## Ba2CaGe2N2 [P21/m]
DFT-r2SCAN results
smallest principal value of the phonon-limited resistivity tensor at room temperature: 17.94 uOhm cm

## Au3In [Pmmn]
DFT-PBEsol results
smallest principal value of the phonon-limited resistivity tensor at room temperature: 7.41 uOhm cm
resistivity anisotropy ρ_max/ρ_min: 1.45
phonon-limited electrical resistivity at 77 K from the Ziman formula: 2.12 uOhm cm
phonon-limited TCR at room temperature: 0.339 % per K
Drude scattering time τ at room temperature: 8.3 fs
unscreened plasma energy ħω_p calculated with the PBEsol functional: 8.02 eV

## S6Sc5 [C2/m]
DFT-r2SCAN results
smallest principal value of the phonon-limited resistivity tensor at room temperature: 23.32 uOhm cm

## Nb4SiC3 [P63/mmc]
DFT-r2SCAN results
smallest principal value of the phonon-limited resistivity tensor at room temperature: 36.76 uOhm cm

## CO2Sc3 [Immm]
DFT-PBEsol results
smallest principal value of the phonon-limited resistivity tensor at room temperature: 10.90 uOhm cm
resistivity anisotropy ρ_max/ρ_min: 1.25
phonon-limited electrical resistivity at 77 K from the Ziman formula: 0.39 uOhm cm
phonon-limited TCR at room temperature: 0.502 % per K
Drude scattering time τ at room temperature: 16.7 fs
unscreened plasma energy ħω_p calculated with the PBEsol functional: 4.88 eV

## CNb3Si [Cmcm]
DFT-r2SCAN results
smallest principal value of the phonon-limited resistivity tensor at room temperature: 24.74 uOhm cm

## B2DyNi2 [C2/c]
DFT-PBEsol results
smallest principal value of the phonon-limited resistivity tensor at room temperature: 34.18 uOhm cm
resistivity anisotropy ρ_max/ρ_min: 1.99
phonon-limited electrical resistivity at 77 K from the Ziman formula: 5.43 uOhm cm
phonon-limited TCR at room temperature: 0.408 % per K
Drude scattering time τ at room temperature: 9.6 fs
unscreened plasma energy ħω_p calculated with the PBEsol functional: 3.46 eV

## BiSc2Se [P-6m2]
DFT-r2SCAN results
smallest principal value of the phonon-limited resistivity tensor at room temperature: 34.70 uOhm cm
resistivity anisotropy ρ_max/ρ_min: 1.01
phonon contribution to the resistivity at 77 K (Ziman formula, r2SCAN meta-GGA): 4.78 uOhm cm
temperature coefficient of the phonon-limited resistivity at room temperature in r2SCAN: 0.368 % per K
τ_Drude (300 K, r2SCAN): 14.9 fs
r2SCAN plasma frequency: 3.06 eV